| crystal | system | theory | remark | stretching force constant between Pt and Si (the 6 nearest Si) [eV/Å²] |
|---|---|---|---|---|
| diamond cubic Si | platinum in an interstitial position, neutral charge state | HSE06 | from a small supercell, whose images affect the defect strongly; rough, as an atom is too loosely held to be harmonic | 6.0 |